Calculated properties

| Formula | Symmetry | Functional | Surface energy γ [J m-2] |
|---|---|---|---|
| PdTlPb(111) surface | F4̄3m, no. 216 | r2SCAN+rVV10 | 0.71 |